formula, space group, system, functional, remark, A_iso(²⁹Si) [MHz], ²⁹Si dipolar hyperfine coupling T (A∥ = a_iso + 2T) [MHz]
beta-Si3N4, P63/m, "P on Si's site next to P on Si's site, charge -1, spin 1/2, about C1 symmetry, nucleus: Si with 4 N at 1.72 to 1.74 Å, 2.59 Å from the atom with the most spin", DD-PBE0 on HSE06 geometries, this charge is never the stable one; the isotropic part lacks core polarization, -12.1, -2.05